Computed values

When HfZrN (space group P3m1) is calculated with r2SCAN, the hydrostatic bulk modulus is 166 GPa.
When M'-type ErTaO4 is calculated with r2SCAN, the hydrostatic bulk modulus is 155 GPa.
We ran r2SCAN on Sc6CS2 (space group P21/c) and found that its hydrostatic bulk modulus is 81.1 GPa.
When CuRuO4 (space group Pnc2) is calculated with r2SCAN, the hydrostatic bulk modulus is 193 GPa.